Simulation summary

| formula | system | method | remark | quadrupole coupling C_Q of ¹¹⁵In [MHz] |
|---|---|---|---|---|
| a-InGaZnO4 obtained at a quenching rate of 3 K ps⁻¹ | In atom (bonded to 6 O at 2.12 to 2.49 Å), quenched sample no. 1, free of defects | HSE06 on r2SCAN geometries | such values missed their lab check, which had only other elements; a learned potential made the glass | -203 |